Calculated properties

Formula, Symmetry, System, Theory, Theoretical band gap [eV]
tetragonal In2Al2PAs3, P-4m2, +1% biaxial strain parallel to (110), HSE12, 1.83
tetragonal FeIn3, P42/mnm, same cell size and shape as RuIn3, DFT-PBEsol, 0.00